Simulation summary

Crystal; System; Method; Remark; Lower bound on the base-10 logarithm of the uptake rate on Mo(110) relative to AlN at 400 °C; Lower bound on the base-10 logarithm of the uptake rate on Mo(110) relative to AlN at 550 °C; Upper bound on log10 of the uptake-rate ratio, Mo(110) to AlN, at 400 °C; Upper bound on log10 of the uptake-rate ratio, Mo(110) to AlN, at 550 °C
clean Mo(110) versus NH2-terminated AlN(0001) with one quarter of the top Al atoms carrying NH3 instead; "initial uptake of MoCl5 after the inhibitor butanal (100 Pa; a full layer wherever it stays), partial pressure of the precursor: 10 Pa"; transition-state theory on rev-vdW-DF2//r2SCAN+rVV10 (no better than guessing on published processes); "this method missed its lab check on sticking probabilities; first steps on ideal surfaces, not a film's selectivity; the limits are for a further step that takes 1 s or no time; this approach missed its lab check on selectivity; uptake on AlN is rough; uptake on Mo(110) is rough"; -4.4; -6.0; -0.7; -0.5